Computed values

AgSc$_2$CSn [P4/mmm], on the lattice of MgSc2CSn; GGA-PBEsol; average nearest-neighbor distance 2.399 angstrom; mean bond length between the Ag site and its 2 nearest neighbours 2.175 angstrom